r2SCAN run on CsN3S2O4 (P21/c) finished: minimum N–N interatomic distance = 1.15 Å, shortest S–O distance = 1.46 Å, shortest Cs–O distance = 3.15 Å
r2SCAN+U+rVV10 run on I6K2MnSn (R-3, no. 148) finished: hole effective mass m_h* in the (001) plane = 2.3 m_e, hole effective mass along the c axis = 1.8 m_e
r2SCAN run on GeSnSr (P63/mmc, no. 194) finished: absorption cross section per particle volume (C_abs/V) for a small sphere immersed in water, 400 to 700 nm = 8.8 μm²/μm³, absorption cross section per particle volume (C_abs/V) for a small sphere immersed in water, 700 to 1350 nm = 2.8 μm²/μm³
r2SCAN run on AlLaSi2 (Pnma, no. 62) finished: ρλ figure of merit along the worst transport axis = 37.8 ×10⁻¹⁶ Ω m²
HSE06 run on Cl5LiYb2 (C2/c, no. 15) finished: calculated minimum direct band gap = 3.79 eV, calculated fundamental gap including spin–orbit effects = 3.15 eV, calculated direct gap E_g,dir with spin-orbit coupling included = 3.15 eV
r2SCAN run on ScNiIr (Imma) finished: minimum Ni–Ni interatomic distance = 2.41 Å, shortest Ni–Ir distance = 2.51 Å, shortest Sc–Ir distance = 2.87 Å
r2SCAN+rVV10 run on Bi3In2Sr2 (C2/m, no. 12) finished: cell volume per atom = 34 A^3/atom
r2SCAN+rVV10 run on As2Ge5Te8 (P-3m1, no. 164) finished: average Bader volume of Ge = 19.8 Å3, average Bader volume of As = 21.2 Å3, average Bader volume of Te = 32.7 Å3
r2SCAN run on InNb12Sb3 (Pmmm, no. 47) finished: single-crystal elastic constant C44 = 52.3 GPa, single-crystal elastic constant C55 = 49.4 GPa, single-crystal elastic constant C66 = 52.0 GPa
r2SCAN run on AgS4Sc6 (Cmcm, no. 63) finished: mean net atomic charge of Ag from Bader analysis = -2.23 e, mean net atomic charge of Sc from Bader analysis = 1.48 e, mean net atomic charge of S from Bader analysis = -1.66 e
r2SCAN+rVV10 run on Cl12PdRb4Sb (P4/mmm, no. 123) finished: total magnetic moment per atom = 0.0 μB/atom
r2SCAN run on BaO4Te (I41/a, no. 88) finished: conduction-band effective mass = 0.55 m_e